First-principles data

Compound, Symmetry, Case, Method, Remark, Formation energy [eV]
Y2InGaAl2N6, #1, "neutral N vacancy defect (site 1 of 6), 36-atom cell, from the pure elements", PET-OMat-S (machine-learned potential), -, 2.62
Mg4ZnO5, #12, "neutral O vacancy defect (next to 6 Mg), 30-atom cell, from the pure elements", vdW-DF, doubtful: it includes the strain energy of another functional's geometry, 7.32
HfZrMo4, #216, "neutral Zr on the Hf site, 24-atom cell, from the pure elements", PBE, -, 0.09
HfPtSe4, #164, "neutral Cu interstitial defect, 24-atom cell, from the pure elements", r2SCAN+rVV10, doubtful: it includes the strain energy of another functional's geometry, 0.67
Al5BN6, R3, "neutral B interstitial, 48-atom cell, from the pure elements", PBEsol, -, 4.78
MgCoO2, #7, "neutral interstitial Mg, 32-atom cell, from the pure elements", PBEsol, -, -1.62
SnSi7C8, #8, "neutral Si vacancy defect (site 5 of 7), 32-atom cell, from the pure elements", LDA, doubtful: it includes the strain energy of another functional's geometry, 7.70
epsilon-cobalt monosilicide, -, "neutral Co on the Si site, 32-atom cell, Si-rich", MACE-MPA-0 (machine-learned potential), -, 2.78